Simulation summary

r2SCAN meta-GGA run on Ni3Pt11 in P2/m (remark: the magnetic order is undecided) finished: net magnetization = 0.00 Bohr magnetons per atom
r2SCAN meta-GGA run on triclinic Gd₃AuO₆ in P1̄ finished: net magnetization = 0.00 Bohr magnetons per atom